Calculated properties

Within PET-MAD-S 1.6 (machine-learned potential), Ca6Ag6SbAsP4 (P-6, no. 174) is found to have a bulk modulus of 65 GPa.

Within DFT-PBEsol, LiNiOS (11-20) (P3m1, no. 156) (7.5 Å thick film) is found to have a density of states within about 0.2 eV of the Fermi level of 0.580 states/eV per atom.

Within PET-OMat-S (machine-learned potential), Al replacing Si (next to 5 Si, 1 Ta and 4 W) in TaW3Si8 (Fmmm, no. 69) (1 in every 16 substituted) is found to have a substitution energy of 0.30 eV.

ZrNb3C2N2 (11-20) (P3m1, no. 156) (7.7 Å thick film) was studied in DFT-r2SCAN, where its work function equals 3.90 eV.

The (110) surface of HgTe (F-43m) (13.8 Å film) was studied in DFT-HSE06, where its computed smallest direct gap equals 0.870 eV. In the lab, bulk HgTe (zincblende, F-43m) shows a band gap of 0.0 eV (298 K, zero-gap, direct).

Co replacing Cd in Pd5CdSe (P4/mmm, no. 123) (1 in every 4 substituted) was studied in DFT-PBE, where its substitution energy equals 1.85 eV.

chalcopyrite BeSnP2 (110) (7.6 Å thick film) was studied in HSE06@PBE, where its computed smallest direct gap equals 1.670 eV.

Within DFT (LDA), the (100) surface of HfSnO4 (Cmmm) (10.3 Å film) is found to have an electron affinity of 6.68 eV.

In replacing Mo (site 2 of 2) in Mo3CrN4 (P-6m2, no. 187) (1 in every 12 substituted) was studied in DFT-PBE (remark: doubtful), where its density of states within about 0.4 eV of the Fermi level equals 0.508 states/eV per atom.

Within DFT-PBEsol, Zn replacing Fe in KFe2As2 (I4/mmm, no. 139) (1 in every 10 substituted) is found to have a density of states within about 0.4 eV of the Fermi level of 0.677 states/eV per atom, a spin polarisation near the Fermi level of -24.27 %, a net spin moment of the cell of 2.8 μB and a largest spin moment on one atom of 1.662 μB.

Within PET-OMAD-S (machine-learned potential), ScInAlN3 (11-20) (P3m1, no. 156) (9.4 Å thick film) is found to have a surface energy of 2.14 J/m².

A (100) film of TiNiSi2 (about 8 Å thick (on the ordered crystal's own axes), with Nb for the outermost Ti) was studied in DFT-PBE, where its mean distance to the nearest neighbour equals 2.404 Å, its height between the outermost atoms equals 6.066 Å and its distance from a replaced site to the nearest atom of the rest of the film equals 2.502 Å.